Simulation summary

1. Cu2ZnSiSe2S2 (space group No. 31), random substitutional alloy: HSE06 hybrid DFT calculated Eg (with SOC) 2.14 eV, calculated band-gap bowing 0.12 eV
2. bulk 2H-MoS2, Cu hopping between interstitial positions, singly positive: RPA+ on r²SCAN's orbitals (remark: this method missed its lab check) barrier height for (0 0 1) in-plane migration 0.36 eV
3. Zr3C (space group No. 166), (10-11)-oriented surface, terminated by a half-occupied layer of Zr over Zr and C: r2SCAN meta-GGA outward relaxation of surface Zr atoms relative to the slab center -0.49 Å
4. In3AlSb4 (space group I-42m), interstitial H, in the growth that favours it most: r²SCAN+rVV10 with HSE06 band edges E_form (EF at midgap) 1.83 eV
5. ordered CdSn0.5Ge0.5P2 (space group No. 82), V_{Sn} center, defect formation energy minimized over growth conditions: r²SCAN with HSE06 band edges (remark: further charges may be stable) E_form (EF at midgap) 1.88 eV
6. Ba3CaRu2O9 (space group No. 164), (01-11)-oriented surface, terminated by CaRu2O6 over O, from the bulk band edges: HSE06 hybrid DFT EA 3.54 eV
7. AsP (space group No. 156): HSE06 hybrid DFT calculated Eg (1L) 2.54 eV
8. Sr2Hf3O8 (space group No. 12), (31-1)-oriented surface, terminated by 2 O over Hf: r2SCAN meta-GGA outward relaxation of surface O atoms relative to the slab center -0.06 Å
9. NaCu(SO4)F (space group No. 15), (110)-oriented surface, terminated by O over Na, from the bulk band edges: HSE06 hybrid DFT E_vac − E_VBM 8.60 eV
10. zircon-type ZrSiO4, Be hopping between interstitial positions, doubly positive: r2SCAN meta-GGA migration energy along [0 0 1] 0.37 eV, Em (3D, upper bound) 2.81 eV
11. beta-Y2Si2O7 (space group No. 12), As_{Si} center: r²SCAN with HSE06 band edges E_ZPL (hole capture, initial charge -1) 3.46 eV, Franck–Condon shift for hole capture at charge -1 1.54 eV, mean phonon energy ħω for hole capture at q = -1 60 meV, HR factor S, lower limit (h⁺ capture, charge state -1) 25.5, classical hole capture barrier (q = -1) 0.60 eV, Eem (radiative h⁺ capture, initial charge -1) 1.92 eV
12. WZ AlAs, Mg_{Al} center, defect formation energy minimized over growth conditions: r²SCAN with HSE06 band edges E_form (EF at midgap) 0.15 eV
13. B2 ScPt, (110)-oriented surface, terminated by ScPt over ScPt: r2SCAN meta-GGA surface energy γ 1.27 J/m2
14. Cu2HgSiTe2Se2 (space group C2), P on Si's site, in the growth that favours it most: r²SCAN+rVV10 with HSE06 band edges defect formation energy of the +1 charge state for EF at the valence band edge 0.96 eV, defect formation energy of the 0 charge state for EF at the valence band edge 1.68 eV, defect formation energy of the -1 charge state for EF at the valence band edge 2.53 eV
15. Ba2Ir3O9 (space group No. 197), (111)-oriented surface, terminated by 3 O over Ir3O6 and, on the other side, terminated by BaO3 over 3 O: r2SCAN meta-GGA surface energy γ̄ (mean of top and bottom surfaces) 1.10 J/m2, mean surface stress (fxx + fyy)/2 (tension positive) 0.1 N/m
16. RuP3 (space group No. 2), C_{P} center, site multiplicity 2, Wyckoff letter i, coordinates 0.16, 0.78, 0.34: r²SCAN with HSE06 band edges acceptor ionization energy (0/−) 0.04 eV, E_CBM - E(0/−) 1.89 eV